Computed values

| Compound | Symmetry | System | Method | Remark | Result |
|---|---|---|---|---|---|
| La₂Ag₂ZnSn | Pc, monoclinic | on the lattice of La2Pd2ZnSn | DFT (PBEsol) | - | density of states within about 0.4 eV of the Fermi energy 0.715 states/eV per atom |
| L12 MnPt3 | Pm-3m | no spin | r2SCAN meta-GGA | - | density of states within about 0.4 eV of the Fermi energy 1.812 states/eV per atom |
| Ti5NbC3N3 | P3m1 | -3% uniaxial strain along [1-100] | DFT (PBE) | - | density of states within about 0.4 eV of the Fermi energy 0.325 states/eV per atom; E(ε) − E(0) 13.40 meV/atom; tension-positive uniaxial stress -14.31 GPa |
| Al₁₃Os₄ | C2/m, monoclinic | -1.5% uniaxial strain along [100] | DFT (PBE) | - | density of states within about 0.4 eV of the Fermi energy 0.259 states/eV per atom; E(ε) − E(0) 2.464 meV/atom; tension-positive uniaxial stress -3.430 GPa |
| Pb2SnHgTe4 | P4/mmm | - | r2SCAN meta-GGA | - | density of states within about 0.4 eV of the Fermi energy 0.233 states/eV per atom |
| V₅B₂Si T2 phase | - | +2.4% uniaxial strain along [100], other dimensions held | r2SCAN meta-GGA | - | density of states within about 0.4 eV of the Fermi energy 0.447 states/eV per atom; tension-positive uniaxial stress 11.24 GPa |
| Ti₆GaAl₅ | C2/m, monoclinic | - | r2SCAN meta-GGA | - | density of states within about 0.4 eV of the Fermi energy 0.763 states/eV per atom |
| FeAsO4 | Cmcm | - | DFT (PBEsol) | doubtful: the average over energy may be far from the value at the Fermi level itself, and can even change the other way | density of states within about 0.4 eV of the Fermi energy 0.209 states/eV per atom; spin polarization near E_F -4.90 % |
| NbMo₃S₇Se | P3m1, trigonal | - | PBE+D3(BJ) | - | density of states within about 0.4 eV of the Fermi energy 0.190 states/eV per atom |
| La5Pb3 | P63/mcm | on the lattice of La5Sn3 | PBE+D3(BJ) | - | density of states within about 0.4 eV of the Fermi energy 1.058 states/eV per atom |
| Mo₂TiN₃ | P2/m, monoclinic | on the lattice of Zr2TiN3 | DFT (PBE) | - | density of states within about 0.4 eV of the Fermi energy 0.765 states/eV per atom |
| α-titanium aluminum carbide 312 | - | -3% biaxial strain in the (0001) plane, other dimensions held | DFT-LDA | doubtful: the average over energy may be far from the value at the Fermi level itself, and can even change the other way | density of states within about 0.4 eV of the Fermi energy 0.340 states/eV per atom |